DFT results

* MnAl3 (Pm-3m): r²SCAN net spin moment 0.00 μ_B/atom
* NiMoCl6 (R-3): r2SCAN+U+rVV10 net spin moment 0.00 μ_B/atom
* ordered Sn0.8Si0.2 (P-6m2): r²SCAN net spin moment 0.00 μ_B/atom
* CoHfSnO6 (P21212): r2SCAN+U+rVV10 net spin moment 0.00 μ_B/atom
* SrGa4O7 (C2/c): r²SCAN net spin moment 0.00 μ_B/atom
* SrW3 (P-3m1): r²SCAN (remark: the magnetic order is undecided) net spin moment 0.00 μ_B/atom
* CaMg4Te5 (I4/mmm): r2SCAN+rVV10 net spin moment 0.00 μ_B/atom
* SrScO (P4/nmm): r²SCAN (remark: the magnetic order is undecided) net spin moment 0.00 μ_B/atom
* Sn3VO5 (Pmmn): r2SCAN+U+rVV10 (remark: the magnetic order is undecided) net spin moment 0.00 μ_B/atom
* Fe9Si (R-3m): r²SCAN net spin moment 2.25 μ_B/atom
* Ni6O5F2 (R-3m): r2SCAN+U+rVV10 net spin moment 0.00 μ_B/atom
* LuScV2Ge2 (I4mm): r²SCAN net spin moment 0.00 μ_B/atom
* InGaSb4 (Cm): r2SCAN+rVV10 net spin moment 0.00 μ_B/atom
* CdMn2UO6 (R3): r2SCAN+U net spin moment 0.00 μ_B/atom
* Cs2InGaO4 (I-4): r²SCAN net spin moment 0.00 μ_B/atom
* NiIr2O5 (Cmcm): r2SCAN+U (remark: the magnetic order is undecided) net spin moment 0.00 μ_B/atom